Calculated properties

LDA run on tetragonal Pd4CoNi in P4/nmm, no. 129 (remark: doubtful: it includes the strain energy of another functional's geometry) finished: formation energy per atom = 0.04 eV/atom
LDA run on NbFeCo4 in F-43m (remark: doubtful: it includes the strain energy of another functional's geometry) finished: formation energy per atom = -0.11 eV/atom
MACE-MPA-0 (machine-learned potential) run on monoclinic ordered PtSn0.5Ge0.5O in Pc, no. 7, 1:1 superlattice finished: formation energy per atom = -0.72 eV/atom
r2SCAN+rVV10 run on tetragonal TaPdPtNi in P4/nmm, no. 129, 1:1 superlattice finished: formation energy per atom = -0.54 eV/atom
PET-OMat-S (machine-learned potential) run on tetragonal LuScSe4 in P4mm, no. 99, 3:3 superlattice finished: formation energy per atom = -1.36 eV/atom
MS-PBEl run on hexagonal TaMoC2 in P-6m2, no. 187, 3:3 superlattice (remark: doubtful: it includes the strain energy of another functional's geometry) finished: formation energy per atom = -0.12 eV/atom
AM05 run on BaCoRhAsP in C222, 1 + 1 superlattice (remark: doubtful: it includes the strain energy of another functional's geometry) finished: formation energy per atom = -0.81 eV/atom
PBEsol run on tetragonal ordered Hf0.5Ti0.5In0.5Ga0.5 in P4mm, no. 99 finished: formation energy per atom = -0.36 eV/atom